When an isolated slab with 6 metal-atom layers built from bulk P21/c HfO₂ in the (-111) orientation (Sc-doped in the first subsurface cation layer, 2 Sc on Hf sites and 1 oxygen vacancy per 44 Å², unpassivated) is calculated with r2SCAN on r2SCAN+rVV10 geometries (remark: not checked against measurements), the solution energy (taking up bixbyite Sc2O3 and giving off monoclinic HfO2) is 0.686 eV per Sc and the doping-induced shift of the dopant-side vacuum level relative to the far-side vacuum level is 0.03 eV.